DFT (PBE) predicts that InGa3P4 (R3m) (+2.4% uniaxial strain along [1-100]) has a lattice constant a of 4.036 Å, a lattice constant c of 38.88 Å, a density of 4.130 g/cm³, a mean distance to the nearest neighbour of 2.403 Å, a shortest distance from P to its first shell of neighbours of 2.374 Å and a longest distance from P to its first shell of neighbours of 2.571 Å.